First-principles data

At the r²SCAN level, W2Zr3 (I4/mmm, No. 139) shows an atomic volume of 19.8 Å3/atom.

According to r²SCAN+D3(BJ), pyrochlore Lu2V2O7 (Fd-3m) (+1.2% uniaxial strain along [110]) has an atomic volume of 11.0 Å3/atom.